At the a tunnelling model on r²SCAN (VASP, relaxed) level, the boron dopant replacing silicon at site 1 of atomic plane 4 (coordinated by 4 Si) at the interface between silicon and amorphous Ti$_{0.50}$Si$_{0.50}$, sample 6 shows a log10 of the specific contact resistivity in Ω·cm² of -9.30.

At the PET-MAD (a learned potential) level, a 3× Mo Σ5(310) grain-boundary supercell with O inserted interstitially at site 2 shows a mean segregation energy ΔE$_{seg}$ per point defect of -1.68 eV and an excess volume per unit area of 0.270 angstrom.

At the PET-MAD (a learned potential) level, oxygen on Pd_ML/Ru/Ir(111) shows a ΔE$_{ads}$(O, θ = 1/4 ML) of -1.72 eV, a differential O adsorption energy from 1/4 to 1/2 ML of -1.03 eV, an adsorption energy E$_{ads}$ of the O added between 1/2 and 1 ML of 0.189 eV and a frequency of the oxygen vibration normal to the surface at 1/4 ML coverage of 456 cm⁻¹.

At the PET-MAD (a learned potential, unrelaxed) level, the Se-doped a-Ti$_{0.50}$Si$_{0.50}$/Si contact (sample 8, dopant on Si site 13 in the film, coordination 6 Ti + 1 Si) shows a segregation energy relative to the bulk of -1.89 eV.

According to r²SCAN (VASP, unrelaxed), S for Si in plane 1 (site 7, with 5 Ti and 2 Si as neighbours) at a contact of amorphous Ti0.50Si0.50 on Si, wide sample 3 has a segregation energy relative to the bulk of -2.03 eV and an n-SBH change of -0.0314 eV.

According to PET-MAD (a learned potential), oxygen on Ag_ML/Al(111) has a ΔE$_{ads}$(O, θ = 1/4 ML) of -1.30 eV, a differential O adsorption energy from 1/4 to 1/2 ML of -0.0514 eV, an adsorption energy E$_{ads}$ of the O added between 1/2 and 1 ML of 1.34 eV and a frequency of the oxygen vibration normal to the surface at 1/4 ML coverage of 418 cm⁻¹.

At the r2SCAN level, the B-doped a-Ti$_{0.33}$(Si,Ge)0.67/Si$_{0.5}$Ge$_{0.5}$ contact stack (sample 2, dopant substituted for Ge at site 4 of the amorphous film, local environment of 4 Ti and 3 Si) shows a volume change on adding the dopant of -6.39 Å^3, a residual energy (dopant removed) of -8e-05 eV and a magnitude of the residual volume change after removing the dopant of 0.061 Å^3.

At the r2SCAN level, the aluminum dopant replacing silicon at site 1 of atomic plane 4 (coordinated by 4 Si) at the interface between silicon and amorphous Co$_{0.50}$Si$_{0.50}$, sample 1 shows a volume change on adding the dopant of 1.92 Å^3, a residual energy (dopant removed) of 0.00028 eV and a magnitude of the residual volume change after removing the dopant of 0.025 Å^3.

According to PET-MAD (a learned potential), the Pt defect of charge +1 migrating via a 125° Si⁴⁺-O-Si⁴⁺ linkage (across linkage 5) in model A of the amorphous SiO$_{2}$ network has a ΔE of the hop of 0.472 eV and an E$_{m}$ of 1.52 eV.

According to r²SCAN (our DFT code, on a learned potential's structure), a Σ3(111) grain boundary in Cu has a specific resistance AR of 0.02792 fΩ m².

According to r²SCAN (our DFT code, relaxing), a (11$\bar{2}$1) ruthenium grain boundary decorated with oxygen in interstice 1 and carbon in interstice 3 has a mean segregation energy ΔE$_{seg}$ per point defect of -0.344 eV, an excess volume per unit area of 0.732 angstrom and a specific resistance AR of 0.8168 fΩ m².

At the LDA (SIESTA, on a learned potential's structure, single-ζ) level, a (20$\bar{2}$3) Ru grain boundary containing one C atom in each of interstitial voids 1 and 2 shows a specific resistance AR of 0.675 fΩ m².

At the HSE06 (our DFT code) level, an oxygen adlayer on Pt(111) shows a ΔE$_{ads}$(O, θ = 1/4 ML) of -1.10 eV, a differential O adsorption energy from 1/4 to 1/2 ML of -0.64 eV and an adsorption energy E$_{ads}$ of the O added between 1/2 and 1 ML of 0.649 eV.

At the r²SCAN (CP2K, on a learned potential's structure) level, a (10-13) grain boundary in Ru with S for its roomy atom and O for its tight atom shows a specific resistance AR of 0.7594 fΩ m².

According to BEEF-vdW (VASP), an oxygen adlayer on Y(0001) has a ΔE$_{ads}$(O, θ = 1/4 ML) of -6.01 eV, a Δφ(θ = 1/4 ML) of 0.19 eV and a frequency of the oxygen vibration normal to the surface at 1/4 ML coverage of 183 cm⁻¹.

At the CCSD(T) at the basis limit level, In(SH) insertion into H$_{3}$Si-SiH$_{3}$ shows a ΔE‡_ins of 159.14 kJ mol⁻¹, a reaction energy E$_{rxn}$ of -11.88 kJ mol⁻¹ and a singlet–triplet gap of the inserting species of 267.49 kJ mol⁻¹.

According to PET-MAD (a learned potential), the W Σ3(112) GB with interstitial P at site 1 and S substituting for W at the loose and tight sites in a 3× supercell has a mean segregation energy ΔE$_{seg}$ per point defect of -1.26 eV and an excess volume per unit area of 1.17 angstrom.

According to PET-MAD (a learned potential), the As jump along Si(0)-Si(2+)-O in model A of the SiO$_{2}$/Si(001) interface (entry 4, Si-Si bond length 2.37 Å, Si-O-Si bond angle 126°) at an applied strain of -3.5% has a defect formation energy relative to the atom in c-Si of 3.20 eV and a ΔE of the hop of 1.16 eV.

According to CCSD(T) at the basis limit, the reaction H$_{3}$Si–OH + HF + HF → products has a reaction barrier of 0.151 eV and an energy change of the reaction of -0.439 eV.

At the PET-MAD (a learned potential, unrelaxed) level, As for Si in the film (site 6, with 7 Ti and 2 Si as neighbours) at a contact of amorphous Ti0.50Si0.50 on Si, wide sample 3 shows a segregation energy relative to the bulk of 0.0402 eV.

According to the mean of r²SCAN and BEEF-vdW, oxygen on Ni(111) at -3% strain has a ΔE$_{ads}$(O, θ = 1/4 ML) of -2.22 eV, a differential O adsorption energy from 1/4 to 1/2 ML of -1.02 eV, an adsorption energy E$_{ads}$ of the O added between 1/2 and 1 ML of 0.671 eV, a Δφ(θ = 1/4 ML) of 0.95 eV, a frequency of the oxygen vibration normal to the surface at 1/4 ML coverage of 534 cm⁻¹ and an E(swapped) − E(unswapped) for the top two layers under oxygen of 0.00 eV/atom.

According to PET-MAD (a learned potential), the W Σ13(510) GB with segregated P (interstitial site 1) and a host vacancy (loose site) has a mean segregation energy ΔE$_{seg}$ per point defect of -2.30 eV and an excess volume per unit area of 1.16 angstrom.

At the r²SCAN (VASP) level, O adsorbed on monolayer Ru on Pt(111) after exposure to 3 L of O$_{2}$ at 350 K shows a differential O adsorption energy at the final coverage of -3.32 eV and a mean adsorption energy of oxygen of -3.25 eV.

At the PET-MAD (a learned potential) level, the O–Si⁴⁺–O migration pathway of C around site 8 at the SiO$_{2}$/Si(110) interface (model A, Si–O–Si = 129° and 153°, strain ε = -0.1%) shows a ΔE of the hop of -0.165 eV and an E$_{m}$ of 1.81 eV.

According to r²SCAN (VASP, relaxed), germanium diffusion via O–Si⁴⁺–O around site 28 in SiO$_{2}$/Si(110) interface model D (∠Si–O–Si = 158° and 135°) has a defect formation energy relative to the atom in c-Si of 4.69 eV and a ΔE of the hop of -0.862 eV.

At the r2SCAN level, a Σ9(114) grain boundary in Mo shows a grain boundary formation energy of 2.11 J/m2, an excess volume per unit area of 0.292 angstrom and a specific resistance AR of 0.8664 fΩ m².

At the HSE06 (VASP, on a learned potential's structure) level, Si hopping along Si⁰-Si²⁺-O at a Si(110)/SiO2 interface, model D (entry 25: Si-Si 2.35 Å, Si-O-Si 134°) shows a defect formation energy relative to the atom in c-Si of 2.60 eV and a ΔE of the hop of 1.00 eV.

At the PET-MAD (a learned potential) level, the ruthenium (0001) surface with adsorbed O from an O$_{2}$ exposure of 1000 × 10⁻⁶ Torr·s at 250 K shows a differential O adsorption energy at the final coverage of -2.10 eV and a mean adsorption energy of oxygen of -3.04 eV.

According to HSE06 (our DFT code), an oxygen adlayer on Rh(111) has a ΔE$_{ads}$(O, θ = 1/4 ML) of -1.65 eV, a differential O adsorption energy from 1/4 to 1/2 ML of -1.46 eV, an adsorption energy E$_{ads}$ of the O added between 1/2 and 1 ML of -0.815 eV and a Δφ(θ = 1/4 ML) of 1.1 eV.

According to r²SCAN (VASP, relaxed), the Sn-doped a-Ni$_{0.50}$(Si,Ge)0.50/Si$_{0.5}$Ge$_{0.5}$ contact (sample 2, dopant on Ge site 4 in plane 3, next to 4 Si) has a segregation energy relative to the bulk of -0.13 eV, an n-SBH change of 0.00816 eV and a volume change on adding the dopant of 6.22 Å^3.

At the a tunnelling model on HSE06+SOC level, the tin dopant replacing silicon at site 1 of atomic plane 4 (coordinated by 4 Si) at the interface between silicon and amorphous Pt$_{0.50}$Si$_{0.50}$, sample 3 shows a log10 of the specific contact resistivity in Ω·cm² of -8.25.

At the PET-MAD (a learned potential) level, oxygen on Re(0001) at -3% strain shows a ΔE$_{ads}$(O, θ = 1/4 ML) of -4.60 eV, a differential O adsorption energy from 1/4 to 1/2 ML of -4.48 eV, an adsorption energy E$_{ads}$ of the O added between 1/2 and 1 ML of -3.72 eV and a frequency of the oxygen vibration normal to the surface at 1/4 ML coverage of 552 cm⁻¹.